First-principles data

Formula, Space group, Case, Method, Remark, Result
La6Ge2Te3Se, C2/m, "(11-2) surface plane, La6Ge2Te3Se termination above La6Ge2Te3Se", r²SCAN+rVV10, -, tensile surface stress averaged over directions 0.8 N/m
Sr4SeS3, C2/m, "(31-1) surface, ending in Sr4SeS3 over Sr4SeS3, from the bulk band edges", r²SCAN+rVV10, -, electron affinity 2.1 eV
CoPdSb2, P-3m1, "(10-11) surface plane, Co termination above Sb", r2SCAN, -, work function 3.9 eV
InAsO4·H2O, P-1, "(010) surface plane, H (out of OH) termination above O, H, O (out of OH) and In", r2SCAN, -, surface energy 0.5 J/m²
La3CuSiS7, P63, "V_S defect, crystallographic site 6c, frac. coords. [0.12, 0.59, 0.28]", r²SCAN with HSE06 band edges, further charges may be stable, zero phonon line (hole capture at charge +1) 1.56 eV; relaxation energy (hole capture at charge +1) 1.43 eV; mean phonon energy (hole capture at charge +1) 18 meV; lower bound on the Huang Rhys factor (hole capture at charge +1) 78.0; classical barrier to nonradiative capture (hole capture at charge +1) 0.00 eV
Li2Sn5, P4/mbm, "(100) surface, ending in half a plane of Sn over Sn and Li", r2SCAN, -, outer atoms move out from slab middle (Sn) -0.07 Å
anatase TiO2, I41/amd, Al on Ti's site next to Nb on Ti's site, r2SCAN, -, binding energy (positive if they attract) (Al_Ti(0) + Nb_Ti(+1) → Al_Ti–Nb_Ti(+1)) 0.08 eV; binding energy (positive if they attract) (Al_Ti(-1) + Nb_Ti(+1) → Al_Ti–Nb_Ti(0)) 0.11 eV
Ga3O3(PO4), R3m, "N_O defect, position 3a, x/a = 0, y/b = 0, z/c = 0.82", HSE06, -, transition level above valence band (+1/0) 1.09 eV; transition level below conduction band (+1/0) 4.34 eV; transition level above valence band (0/-1) 1.81 eV; transition level below conduction band (0/-1) 3.62 eV
aragonite CaCO3, Pnma, Li on Ca's site, r²SCAN with HSE06 band edges, further charges may be stable, transition level above valence band (0/-1) 1.72 eV; transition level below conduction band (0/-1) 4.50 eV
(ZrxTa1−x)2Si (x = 0.25), I4/mcm, chemically disordered alloy, r2SCAN, -, volume 17 Å³ per atom
LiSrTeI, R-3m, -, r²SCAN+rVV10, -, exfoliation energy 10.4 meV/Å²; exfoliation energy 25 meV/atom; layer ionisation energy 6.33 eV
Ag2CdSiSe3S, Cm, V_S defect, r²SCAN+rVV10 with HSE06 band edges, -, zero phonon line (hole capture at charge -1) 1.26 eV; relaxation energy (hole capture at charge -1) 0.25 eV; mean phonon energy (hole capture at charge -1) 20 meV; lower bound on the Huang Rhys factor (hole capture at charge -1) 12.3; classical barrier to nonradiative capture (hole capture at charge -1) 1.06 eV; emission peak if radiative (hole capture at charge -1) 1.02 eV
Ba3Ge2B6O16, P-1, "(010) surface, ending in Ba over O, from the bulk band edges", HSE06, -, ionization energy 6.0 eV
ordered In0.5Al0.5Cl2, Pnma, "(001) surface plane, Cl termination above Cl and 2 Cl", r²SCAN+rVV10, -, calculated gap at face 4.24 eV
BiSbTe3, P2/m, Bi_i defect, r²SCAN+rVV10 with HSE06 band edges, further charges may be stable, zero phonon line (hole capture at charge +1) 0.46 eV; relaxation energy (hole capture at charge +1) 0.37 eV; mean phonon energy (hole capture at charge +1) 9 meV; lower bound on the Huang Rhys factor (hole capture at charge +1) 41.2; classical barrier to nonradiative capture (hole capture at charge +1) 0.00 eV
Ag2ZnSiO4, Pc, "(011) surface plane, half a layer of Ag termination above ZnO, from the bulk band edges", r2SCAN, -, electron affinity 5.3 eV